Q: What does r2SCAN+rVV10 give for ZrTeSe4 in C2/m?
A: The DOS effective mass m*_DOS (holes) is 0.25 m0, the NV (300 K) is 3.2e+18 per cm³ and the ΔE(VB1–VB2) is 0.79 eV.